First-principles data

| Crystal | Symmetry | Functional | ΔE<sub>f</sub> [eV per atom] |
|---|---|---|---|
| CsLi3F4 | P-62c | r2SCAN | -3.05 |
| Si | - | r2SCAN | 0.00 |
| tetragonal Hg<sub>4</sub>SiO<sub>4</sub> | I4<sub>1</sub>/a | r2SCAN+rVV10 | -1.14 |
| cubic Li<sub>2</sub>AuSn | F-43m | r2SCAN | -0.55 |